Computed values

r2SCAN run on TiHf2TaSi4 (space group #47) finished: energy of formation = -0.4 eV/atom
PBEsol run on VIr3 (space group #221) finished: energy of formation = -0.5 eV/atom
PBEsol run on ScPt2Ag (space group P4/mmm) finished: energy of formation = -0.8 eV/atom
MS1 run on MgY2O4 (space group #64) finished: energy of formation = -3.4 eV/atom
MS1 run on Ni8Ge (space group #139) (remark: doubtful: it includes the strain energy of another functional's geometry) finished: energy of formation = -0.1 eV/atom
r2SCAN run on Cr4ZrSe8 (space group #164) (remark: doubtful: it includes the strain energy of another functional's geometry) finished: energy of formation = -0.9 eV/atom
PBEsol run on CuGa2PS2 (space group #119) finished: energy of formation = -0.5 eV/atom
MACE-MPA-0 (machine-learned potential) run on rubidium lead trichloride (space group #167) finished: energy of formation = -1.6 eV/atom
mBEEF run on CrIn (space group Fd-3m) finished: energy of formation = 0.1 eV/atom
PBEsol run on In2Ga2AsSb3 (space group #99) finished: energy of formation = 0.1 eV/atom
HSE06 run on AuBiO2 (space group #194) (remark: doubtful: it includes the strain energy of another functional's geometry) finished: energy of formation = -0.6 eV/atom
r2SCAN run on ZnZrO3 (space group R3c) finished: energy of formation = -2.9 eV/atom
PBEsol run on delafossite silver indium oxide (space group #166) finished: energy of formation = -1.1 eV/atom
LDA run on NaAuTe (space group P63/mmc) finished: energy of formation = -0.5 eV/atom
HSE06 run on AgAuGa2Se4 (space group I-4) finished: energy of formation = -0.5 eV/atom
MS-PBEl run on Sr3PbSn2O9 (space group P-3m1) finished: energy of formation = -1.9 eV/atom
r2SCAN+rVV10 run on PtTeSe4 (space group #12) finished: energy of formation = -0.2 eV/atom
PBEsol run on WGa12 (space group #204) finished: energy of formation = 0.0 eV/atom
WC run on LuIn2Ga2N5 (space group #71) (remark: doubtful: it includes the strain energy of another functional's geometry) finished: energy of formation = -0.5 eV/atom
PBEsol run on MgCdNi4Ga2 (space group #65) (remark: doubtful: it relaxed to a cell whose proportions differ from the given one's by over 8%) finished: energy of formation = -0.2 eV/atom
mBEEF run on MoCu3 (space group #223) (remark: doubtful: it includes the strain energy of another functional's geometry) finished: energy of formation = 0.5 eV/atom
LDA run on Ti3Pt3GeSi2 (space group #44) (remark: doubtful: it includes the strain energy of another functional's geometry) finished: energy of formation = -0.9 eV/atom
SOGGA11 run on Ca2PdH4 (space group #139) finished: energy of formation = -0.4 eV/atom
PBEsol run on Mn2Ni3Zn (space group P-3m1) finished: energy of formation = -0.1 eV/atom
PBEsol run on MgHg2Pb2Te5 (space group Imm2) finished: energy of formation = -0.2 eV/atom
AM05 run on CdGa4Se7 (space group C2/c) (remark: doubtful: it includes the strain energy of another functional's geometry) finished: energy of formation = -0.5 eV/atom
PBEsol run on YCu2BiO2Se2 (space group #35), Cmm2 order finished: energy of formation = -1.4 eV/atom
PBEsol run on Pb3Mg3SSe5 (space group #156) finished: energy of formation = -0.9 eV/atom
SCAN run on Rb3NbCO8 (space group Cm) (remark: doubtful: it includes the strain energy of another functional's geometry) finished: energy of formation = -1.9 eV/atom
LDA run on In2Ga5P7 (space group #160) (remark: doubtful: it includes the strain energy of another functional's geometry) finished: energy of formation = -0.3 eV/atom
rSCAN run on LiAgIn2Sn2Se8 (space group #44) (remark: doubtful: it includes the strain energy of another functional's geometry) finished: energy of formation = -0.6 eV/atom
r2SCAN+SOC run on Cu3Ga (space group #225) finished: energy of formation = -0.1 eV/atom